Simulation summary

| compound | symmetry | method | average bond length from La to its 18 closest atoms [Å] |
|---|---|---|---|
| orthorhombic LaYPt4Ni6 | Immm | r²SCAN | 3.194 |